Formula	Case	Functional	Remark	Adsorption energy of the intact molecule, negative when bound [eV]
amorphous Si3N4 film surface with NH2 and NH site densities of 4.3 and 4.3 nm⁻², respectively	MoCl5 adsorbed on a full inhibitor layer of benzoic acid (bound by PhCOOH + NH2* → C7H5O2* + NH3; 4.3 per nm²), 1.16 nm² of surface per supercell	rev-vdW-DF2//r²SCAN+rVV10	not checked against measurements; one patch of a glass that a learned potential made; the slab has a lower form	-0.59
SiOCH model surface of methylated a-SiO2 (2.8 Si-CH3/nm², 1.4 OH/nm²)	octylphosphonic acid adsorbed, 2.90 nm² of surface per supercell	ωB97M-V//r²SCAN+rVV10	not checked against measurements; one patch of a glass that a learned potential made; the slab may have a lower form	-1.52
clean (0001) surface of ruthenium	MoO2Cl2 adsorbed on a full inhibitor layer of bis(dimethylamino)dimethylsilane (bound by SiMe2(NMe2)2 → SiC6H17N2* + ½ H2; 1.9 per nm²), 1.57 nm² of surface per supercell	optB88-vdW//r²SCAN+rVV10	not checked against measurements; it binds more strongly between the inhibitors; the adsorbed precursor is ionized, so this holds only at about one per cell	-1.05
bare W(110)	tetrakis(tert-butoxo)hafnium adsorbed on a full inhibitor layer of butanethiol (bound by BuSH → C4H9* + S* + ½ H2; 2.7 per nm²), less one molecule per cell,, 1.48 nm² cell	optB88-vdW//r²SCAN+rVV10	not checked against measurements	-1.55